Rb2KRhF6 in Fm-3m, Ag substituting for K, 1 in 4 | r2SCAN+rVV10+SOC | substitutional energy: 3.81 eV
MnScSi in Pnma | HSE06 hybrid DFT | formation energy per atom: -0.61 eV per atom